First-principles data

Crystal & Space group & System & Functional & Remark & Formation energy [eV] \\
\hline
In$_{2}$Mg & C2/m & neutral Mg-site vacancy, 27-atom supercell, In-rich conditions & PET-OMAD-S (machine-learned potential) & - & 0.34 \\
ordered Si$_{0.5}$Ge$_{0.5}$ & Cm & neutral Si-site vacancy (next to 2 Ge and 2 Si), 36-atom supercell, Ge-rich conditions & SevenNet-l3i5 (machine-learned potential) & - & 2.22 \\
VW4Ge3Si7 & Cm & neutral Si vacancy (site 3 of 7), 30-atom cell, from the pure elements & LDA & doubtful: it includes the strain energy of another functional's geometry & 2.82 \\
AlBN2 & P3m1 & neutral B-on-N antisite (next to 1 Al and 3 B), 36-atom cell, from the pure elements & PBEsol & - & 4.96 \\
MoSe$_{8}$Ta$_{3}$ & P1 & neutral Ta-site vacancy (site 1 of 3), 24 atoms per supercell, pure elements as reference & PET-OMAD-S (machine-learned potential) & doubtful: it includes the strain energy of another functional's geometry & 4.38 \\
NaSbTe$_{2}$ & R$\bar{3}$m & neutral native Te interstitial, 28 atoms per supercell, pure elements as reference & PBEsol & - & 1.63 \\
MoS$_{4}$Ta & P$\bar{6}$m2 & neutral Cu interstitial, 24 atoms per supercell, pure elements as reference & rev-vdW-DF2 & - & -0.14 \\
Y2Sc3N5 & R-3m & neutral Sc vacancy (site 1 of 2), 30-atom cell, from the pure elements & PET-OMat-S (machine-learned potential) & - & 9.20 \\